DFT results

We ran PET-OMat-S (machine-learned potential) on Na$_4$H$_3$F (space group No. 221) (-1% axial strain in the [110] direction) and found that its volume per atom is 13.6 A^3/atom.